| formula | symmetry | system | theory | remark | energy relative to the Cm ordering with 37% unlike pairs [meV/atom] |
|---|---|---|---|---|---|
| Fr5BrClI3 | P-1 | P1 order with 42% unlike pairs | r2SCANh | doubtful: it includes the strain energy of another functional's geometry | 0.886 |